Computed values

At the MACE-MPA-0 (machine-learned potential) level, YTe (P-6m2) (+0.75% biaxial strain in the (0001) plane) shows a strain energy of 1.165 meV per atom and an average of the two in-plane principal stresses (tension taken as positive) of 0.840 GPa.

According to Buckingham (force field), alpha-PbO2-type TiO₂ (+0.75% isotropic strain within the (100) plane) has a strain energy of 0.884 meV per atom and an average of the two in-plane principal stresses (tension taken as positive) of 1.876 GPa.